According to optB88-vdW//rev-vdW-DF2, Pt(C2H4)F5 on Pt(111) (remark: the same calculation in rev-vdW-DF2 missed its lab check; some starts fell apart, so it may be short-lived) has a formation energy (against Pt(s), CH4(g), HF(g) and H2(g)) of 5.08 eV. At the HSE06 hybrid DFT level, interstitial O near the interface of amorphous ZrO2 on amorphous Al2O3 (5.5 Å into the amorphous Al2O3 from interface 1, bonded to 2 Al + 1 O at charge 0, bonded to 4 Al at charge -2, Fermi level at the VBM of amorphous ZrO2, against O2 molecules) (remark: one site in one model; includes a wider rearrangement of the stack; not converged with the cell's size; not checked against measurements) shows a formation energy (charge 0) of 1.39 eV. According to HSE06 ΔSCF on r2SCAN geometries, an O atom (of a hydroxyl; neighbours Ga at 2.18 Å (which has 6 O), In at 2.22 Å (5 O), In at 2.45 Å (6 O); H at 0.967 Å; 0.97 Å from the defect) at an O vacancy holding two H (charge +2; as one H on metal and a hydroxyl; the missing O was bonded to 2 In and 1 Ga; nearest metals Ga at 1.9 Å, In at 2.2 Å, In at 2.2 Å, In at 3.4 Å and In at 3.7 Å) in amorphous oxide of In and Ga in the atomic ratio 2:1 (remark: a learned potential made the glass; without the cell's charged background, about 0.2 eV higher per unit of positive charge) has a core-level O 1s binding-energy shift (relative to its element's mean in the defect-free film) of 1.77 eV. At the harmonic transition-state theory on RPBE//rev-vdW-DF2 level, the reaction Al(CH3CH(CH2)CH3)2(EtCp)* → Al(CH3CH(CH2)CH3)2* + (EtCp)* on Al-terminated Ni2Al3(10-11) shows a log10 of the backward rate constant in s⁻¹ (300 °C, per site at unit coverages) of 6.0 and a log10 of the reaction probability per collision from the gas (300 °C) of -5.2. At the PBEsol ΔSCF on r2SCAN+rVV10 geometries level, a C atom (bonded to H and 2 C, and to Ta of the surface; C-C 1.49 Å, C-surface Ta 2.29 Å; one of 2 alike) of intact adsorbed benzene on bare, distorted (100) surface of cubic TaN (coverage 0.65 per nm²) (remark: its lab check passed, but had no case like this; the thin slab distorts; the surface is metastable, as it has a lower form; the slab is probably too thin, so it may be 0.4 eV off) shows a core-level C 1s binding energy (from the Fermi level, calibrated to one measured line) of 284.23 eV. At the harmonic transition-state theory on RPBE//rev-vdW-DF2 level, Rh(CH2CHCH2)(CO)2* → Rh(CO)2* + CH2CHCH2* on the (110) face of RhAl, Al/Rh-terminated, with 7.9 H nm⁻² preadsorbed (1.01 nm² cell) (remark: the surface itself rearranges; the layer rearranges into a higher form than its reference, and a lower one may exist; may be too fast, as any rise to the separated fragments isn't counted) shows a log10 of the forward rate constant in s⁻¹ (200 °C) of -5.0, a log10 of the forward rate constant in s⁻¹ (300 °C) of -1.8, a log10 of the forward rate constant in s⁻¹ (400 °C) of 0.5 and a log10 of the reaction probability per collision from the gas (300 °C, if the layer doesn't block it) of -15.6. According to r2SCAN meta-GGA, grain boundary diffusion of N along the Σ7 (321)[-111] symmetric tilt boundary in fcc Ir (remark: this method missed its lab check) has a migration barrier of the interstitial N (along [-111]) of 1.05 eV and a migration barrier of the interstitial N (along [1-45]) of 1.26 eV. At the r2SCAN on r2SCAN+rVV10 geometries level, a C atom (bonded to 3 H and N; C-N 1.44 Å; one of 7 alike) of intact adsorbed Sn(NMe2)4 on bare monoclinic HfO2(-111) (coverage 0.76 per nm²) shows a Bader charge of C (ground state) of 0.45 e, a Bader charge of C (with the core hole, counting its charge) of -0.71 e, an adsorbate's gain of Bader electrons with the core hole (which overstates the charge transfer) of 0.12 and a range of the initial-state C 1s shifts over the like atoms (highest less lowest) of 0.42 eV. According to r2SCAN molecular dynamics, one impact of a neutral 25 eV Ne atom on structurally rearranged amorphous Si3N4 surface bearing NH2 and NH groups (incident along the normal, aimed at a point 0.1 Å from the highest Si atom, on a line that passes 0.60 Å from H 0.7 Å above the top and 0.66 Å from N at the top, slab at 0 K, depths below the host's highest atom, negative above it) (remark: one trajectory, not a mean; a learned potential made the glass) has a gain in potential energy (at 121.1 fs) of 12.86 eV and a gain in potential energy (at 363.8 fs) of 10.07 eV. At the DFT (PBEsol) level, Cl solute at the (11-24)[1-100] symmetrical tilt grain boundary in hcp Ru (one solute atom per 0.65 nm²) (remark: only its sign in r2SCAN was checked against measurements) shows a Rice-Wang change in the work of separation per solute atom (negative if embrittling) (solute at its most stable site on either fracture surface) of -4.55 eV. According to ωB97M-V//r2SCAN+rVV10, the reaction Al* + 3 F* + Al(CH3)3(g) → Al vacancy + AlF2(CH3)(g) + AlF(CH3)2(g) at a top Al atom (originally bonded to 6 F) on 6-fold site of α-AlF3(01-12) (1.92 nm² cell) (remark: r2SCAN+rVV10 missed its lab check on which materials etch) has an overall reaction energy per atom removed of 5.10 eV. At the optB88-vdW//rev-vdW-DF2 level, the reaction NH3* + O* → NH2* + OH* on Si/Ti-terminated Ti5Si3(0001) (remark: not checked against measurements; the program warned about an electronic state; an adsorbed atom has sunk below the surface) shows a reaction energy (each species adsorbed separately) of 0.89 eV. At the DLPNO-CCSD(T)/CBS//B3LYP-D4 plus ωB97M-V/SMD solvation level, the Si–Si oxidation reaction between the ClO⁻ anion and the SiH(SiH3)F–SiH3 molecular cluster model of silicon in water (3 further explicit waters, etchant at 1 mol/L, multistep oxidation) (remark: this method missed its lab check; the change with temperature is unreliable; only the oxidant's O transfer was searched, and its Cl transfer may be much faster) shows a log10 of the Eyring rate per bond in s⁻¹ (80 °C, 1 mol/L of etchant) of 5.4. According to r2SCAN with semicore states, an O atom (bonded to 2 In and 2 Zn at 1.98 to 2.24 Å) in amorphous oxide of In and Zn in the atomic ratio 1:2 (defect-free, quenched sample 7) (remark: such values missed their lab check; a learned potential made the glass) has a quadrupole coupling C_Q of ¹⁷O of -3.01 MHz. At the r2SCAN meta-GGA level, W substituting for Al at the coincidence interface of Al-terminated θ-CuAl2(001) with O-terminated α-quartz SiO2(0001) (most stable site, one solute atom per 1.08 nm², matched at 3:5 surface cells, rotated by 15°, SiO2 strained by 3.5% and -0.4%) (remark: an idealized interface, with no sites tried inside the SiO2; the partner has distorted) shows a shortest W-Cu distance from the solute of 2.59 Å, a shortest W-Al distance from the solute of 2.66 Å and a Voronoi volume of the W solute of 15.2 Å³. At the DFT (PBEsol) level, the band of the Mo-O stretch of O bonded to Mo (one mode per cell) at the reacting site after the step O-MoO2Cl* + H2O → O-MoO2(OH)* + HCl (earlier: MoO2Cl2 binds at O-H and loses Cl as HCl) on a-InGaZnO4 surface at a coverage of 6.9 OH/nm² (1.2 nm² cell) (remark: such values missed their lab check in r2SCAN+rVV10; one small patch, and a learned potential made the glass; the product may have lower forms) shows a harmonic wavenumber of 947 cm-1. At the HSE06 ΔSCF on r2SCAN+rVV10 geometries level, a C atom (bonded to 2 O and C, and to O and La of the surface) of intact adsorbed acetic acid on bare (0001)-oriented slab of hexagonal La2O3 (coverage 0.83 per nm²) (remark: not checked against measurements; at best metastable, as a reacted form is lower; a little less sure, as it converged slowly) shows a core-level C 1s binding-energy shift (relative to C bonded to 2 O and C in gaseous AcOH) of -2.15 eV. According to r2SCAN on HSE06 geometries, Rh on Ti's site in tetragonal SrTiO3 (I4/mcm) (charge 0, spin 1/2, about C1 symmetry, nucleus: O with 1 Rh at 1.94 Å, 1 Ti at 2.01 Å and 2 Sr at 2.64 to 2.66 Å, 1.94 Å from the atom with the most spin) (remark: some of the distortion may be the host's own; in a test radical the isotropic part was over 25% off the all-electron value) has an isotropic ¹⁷O hyperfine coupling a of -11.4 MHz and an axial ¹⁷O hyperfine coupling b (A∥ = a + 2b) of -15.4 MHz. According to DD-PBE0 on HSE06 geometries, a pair made of Ti substituting for Ga and Ge substituting for Ga (TiGa–GeGa) in beta-gallium sesquioxide (C2/m) (charge +1, spin 1/2, on the Ga site with 4 O at a mean 1.84 Å and the Ga site with 6 O at a mean 2.00 Å, about C1 symmetry) has a net spin on all the Ga atoms of 0.02 electrons, a net spin on all the Ge atoms of 0.00 electrons, a net spin on all the O atoms of 0.08 electrons and a net spin on all the Ti atoms of 0.90 electrons. At the LAK on r2SCAN geometries level, an O atom (bonded to 1 In, 1 Ga and 1 Zn; 2.87 Å from the defect) at interstitial H (charge +1; as a hydroxyl; nearest metals Zn at 2.5 Å, In at 2.6 Å, Zn at 2.7 Å, Ga at 2.9 Å and Zn at 2.9 Å) in amorphous In-Ga-Zn-O (In:Ga:Zn = 2:1:1) (remark: such values missed their lab check; a learned potential made the glass; includes a lasting rearrangement of the glass) shows a quadrupole coupling C_Q of ¹⁷O of 3.96 MHz. At the RPBE//rev-vdW-DF2 level, the reaction Ni(CH2CHCH2)(Cp)* → Ni(CH2CHCH)(Cp)* + H* on Ni/Si-terminated NiSi(111) precovered with 4.3 I per nm² (1.16 nm² cell) (remark: the layer rearranges into a higher form than its reference, and a lower one may exist; the reactant is unbound in this method, so this means little) shows an activation barrier from the adsorbed reactant of 1.05 eV. At the ωB97M-V/SMD//B3LYP-D4 level, the aqueous-phase reaction Si(OH)3-Si(SiH3)2GeH3 + H2O (Si–Si cleavage, SiGe cluster model) (3 further explicit waters, in pure water, associative path) (remark: this method missed its lab check) shows an electronic energy of the reactant complex relative to the separated reactants of -49.5 kJ/mol, an electronic energy of the first transition state relative to the separated reactants (Si-O forms) of -4.6 kJ/mol, an electronic energy of the first intermediate relative to the separated reactants (adduct) of -12.4 kJ/mol, an electronic energy of the second transition state relative to the separated reactants (Si-Si breaks) of 28.3 kJ/mol, an electronic energy of the second intermediate relative to the separated reactants (with the bond broken and a new group on the center) of 4.0 kJ/mol and an electronic energy of the third transition state relative to the separated reactants (H transfer) of 36.1 kJ/mol. According to HSE06-D3(BJ)//r2SCAN+rVV10, the etch step (*O)3Si(NH2) + HF(g) + H2O(g) → (*O)2SiF(NH2) + *OH + H2O(g) (HF breaking the Si-O back bond, with H2O as the proton's relay) on (101)-oriented α-cristobalite SiO2 with 4.9 single surface silanol groups per square nanometer (1.63 nm² cell) (remark: r2SCAN+rVV10 missed its lab check on barriers; a better way to the gas may need less; a proton is already shared or passed in the adsorbed state; other bonds change too) has an overall barrier (largest rise from any state to a later one, desorption included) of 1.85 eV. According to B3LYP-D4/C-PCM, hydrolysis of the Ge–Si bond in the SiGe cluster model Ge(SiH3)(OH)F-SiH3 by H2O in aqueous solution (3 further explicit waters, in pure water, associative path) (remark: this method missed its lab check; ωB97M-V's barriers for Ge and SiGe are far above those from measured etch rates) has a Gibbs energy rise at 25 °C (between the two points that set ωB97M-V's barrier) of 169.6 kJ/mol. According to ωB97X-D3(BJ), ZnCl2(g) + (CH3)2NNH2(g) → Zn(CH3N(CH3)NH)Cl(g) + HCl(g) has a Zn-Cl distance (reacting bond in the first reactant) of 2.08 Å, a Zn-Cl Mayer bond order (reacting bond in the first reactant) of 1.10, a Hirshfeld charge on the Zn in the first reactant of 0.56 e, a H-N distance (reacting bond in the second reactant) of 1.01 Å and a H-N Mayer bond order (reacting bond in the second reactant) of 0.99. At the r2SCAN+rVV10 level, MoCl5 on unpassivated, bare Ni(111) (coverage 1.20 per nm², intact) shows a shortest bond from adsorbate Mo to surface Ni of 2.38 Å, a shortest bond from adsorbate Cl to surface Ni of 2.27 Å and a largest change in Mo-Cl bond length on adsorption of 0.335 Å. At the CCSD(T)//ωB97X-D3(BJ) level, the gas-phase dissociative ionization e⁻ + InMe3(SMe2) → InMe3⁺ + Me2S + 2 e⁻ (remark: not checked against measurements) shows a thermochemical threshold energy at 0 K of 8.66 eV. According to r2SCAN meta-GGA, Ti-vacancy-assisted migration of Ti-site vanadium in tetragonal CNTi2 (I4_1/amd) (an ordered alloy) has a Bader charge of V (in the lowest state) of 1.66 e, a magnetic moment of V (in the lowest state) of 0 μB, a relaxation volume (in the lowest state) of -3.9 Å³, a shortest V-C distance (in the lowest state) of 1.93 Å and a shortest V-N distance (in the lowest state) of 2.12 Å. According to r2SCAN meta-GGA, the non-polar Pbcn phase of HfO2 with 12.5% of the cations replaced by Sc and 6.25% by Mo (stress-free, one quasi-random Hf26Sc4Mo2O64 cell) (remark: not checked against measurements) has a shortest edge of the pseudocubic cell of 4.885 Å, a middle edge of the pseudocubic cell of 5.207 Å and a longest edge of the pseudocubic cell of 5.743 Å. According to DD-PBE0 on HSE06 geometries, Mo substituting for In (MoIn) in c-diindium trioxide (charge +2, spin 1/2, on the In site with 6 O at a mean 2.19 Å, about C2 symmetry) has a net spin on all the In atoms of 0.03 electrons, a net spin on all the Mo atoms of 0.81 electrons and a net spin on all the O atoms of 0.16 electrons. According to ωB97X-D3(BJ), the TS of the protolysis CrO2Cl2(g) + CH3OH(g) → CrO2(CH3O)Cl(g) + HCl(g) (singlet path) has a magnitude of the imaginary frequency of 823 cm-1 and a total Hirshfeld charge on the first reactant's atoms of -0.11 e. At the PBE0-D3(BJ)/SMD//B3LYP-D4 level, the aqueous reaction HF + H4F2N2Si2 (SMILES F[Si]1(F)N[SiH2]N1) → SiF3(NHSiH2NH2) (undissociated molecules at 1 mol/L in pure water, no explicit solvent) (remark: checked against only a few measurements; the continuum hydrates HF too weakly) shows a Gibbs energy of reaction at 25 °C of -118.3 kJ/mol.